Calculated properties

A nearest-neighbor V_{Al}–Oᵢ pair in cubic intermetallic Al₃Sc (Pm3̄m) (in a hole beside the vacant site) was studied in r2SCAN + defect scattering theory (remark: not checked against measurements), where its residual resistivity increase per at.% of defects, dilute limit equals 19.8 μΩ cm per at.%.
A nearest-neighbor V_{Cu}–Cᵢ pair in orthorhombic intermetallic Cu₃Al (Pmmn) (copper vacancy on 2b, setting with a < b) was studied in RPBE + defect scattering theory (remark: not checked against measurements), where its direction-averaged residual resistivity per atomic percent in the dilute limit equals 11.8 μΩ cm per at.%.
Ar on Al's site near Al on Cu's site in tetragonal intermetallic CuAl₂ (I4/mcm) was studied in LAK + defect scattering theory (remark: not checked against measurements), where its direction-averaged residual resistivity per atomic percent in the dilute limit equals 13.7 μΩ cm per at.%.
Within RPBE + defect scattering theory, C at a vacancy of Pt near Pt on Al's site in trigonal intermetallic Pt₂Al₃ (P3̄m1) (substituting one 2d Al atom) (remark: not checked against measurements; less reliable, as a host atom has left its site) is found to have a direction-averaged residual resistivity per atomic percent in the dilute limit of 57.4 μΩ cm per at.%.
Within LAK + defect scattering theory, interstitial N next to a vacancy of Li in Al3Li (Pm-3m) (remark: not checked against measurements) is found to have a residual resistivity increase per at.% of defects, dilute limit of 10.1 μΩ cm per at.%.
Within RPBE + defect scattering theory, the Oᵢ defect in orthorhombic NiSi (nickel silicide) (Pnma) (with one Ni atom displaced off-site) (remark: not checked against measurements; less reliable, as a host atom has left its site; another form may be the real one; another form has nearly the same energy) is found to have a direction-averaged residual resistivity per atomic percent in the dilute limit of 25.8 μΩ cm per at.%.
Interstitial N next to a vacancy of Si in LaSi2 (I41/amd) (in a hole beside the vacant site) was studied in RPBE + defect scattering theory (remark: not checked against measurements), where its direction-averaged residual resistivity per atomic percent in the dilute limit equals 31.5 μΩ cm per at.%.
Within LAK + defect scattering theory, an added Cl atom in PtAl2 (Fm-3m) (having taken the site of one Pt, which it pushed off) (remark: not checked against measurements; less reliable, as a host atom has left its site) is found to have a residual resistivity increase per at.% of defects, dilute limit of 17.7 μΩ cm per at.%.
A nearest-neighbor V_{Ru}–Cᵢ pair in cubic RuSi (ruthenium silicide) (Pm3̄m) was studied in LAK + defect scattering theory (remark: not checked against measurements), where its residual resistivity increase per at.% of defects, dilute limit equals 26.0 μΩ cm per at.%.
Within r2SCAN + defect scattering theory, a nearest-neighbor V_{La}–Oᵢ pair in cubic intermetallic Al₂La (Fd3̄m) (remark: not checked against measurements) is found to have a residual resistivity increase per at.% of defects, dilute limit of 45.3 μΩ cm per at.%.